First-principles data

surface-hydroxylated m-HfO₂(001) (7.6 OH_br/nm²), surface Hf atom (bonded to 6 O, and to O of the adsorbate; 1.0 Å below the adsorbate-free surface's top heavy atom) beside the adsorbed product of the step O-Hf(C5H5)(NMe2)2* + H2O → O-Hf(C5H5)(NMe2)(OH)* + HNMe2 (earlier: HfCp(NMe2)3 binds at O-H and loses NMe2 as HNMe2), coverage = 0.95/nm2 by r²SCAN ΔSCF on r²SCAN+rVV10 geometries (remark: its lab check passed, but had no case like this; its calibration, in a metal, may not carry over; the product may have lower forms; less sure for a transition metal in a compound) => core-level Hf 4f7/2 binding energy (from the vacuum level of the adsorbate-free surface, calibrated to one measured line) 21.44 eV